Computed values

rhombohedral ordered SrZn0.25Hg0.75O2 (space group R-3m) by HSE06 => enthalpy of mixing ΔH_mix from the R-3m end members SrZnO2 and SrHgO2 5.926 meV per atom
monoclinic ordered SrZn0.5Hg0.5O2 (space group P2/m) by r2SCAN => enthalpy of mixing ΔH_mix from the R-3m end members SrZnO2 and SrHgO2 9.280 meV per atom